| compound | functional | remark | electron barrier [eV] | hole barrier [eV] |
|---|---|---|---|---|
| Fm-3m Al(111) on Pnma GeSe(100) | r²SCAN+rVV10 with HSE06 band edges | this method failed a lab check: a barrier's change between two metals on one substrate | 0.616 | 0.716 |